Calculations on the point defect Ta(Nb) in La2 Nb1 O5 (space group I4/m) (1/4 substitution) with DFT-HSE06 yield a substitution energy E_sub of -0.46 eV.